DFT results

crystal & method & remark & result \\
\hline
cubic nickel monoaluminide (110)/cubic lithium telluride (110) interface, fit 3 & r²SCAN+rVV10 with HSE06 band edges & this method failed a lab check: a barrier's change between two metals on one substrate & electron barrier height 1.07 eV; hole barrier height 1.85 eV \\
rhombohedral iridium trifluoride (01-12)/rhombohedral alumina(01-12) junction, fit 2 & r²SCAN+rVV10 & - & W$_{sep}$ 1.85 J/m²; minimum interfacial distance 1.72 Å; interface dipole (ID) 2.52 eV \\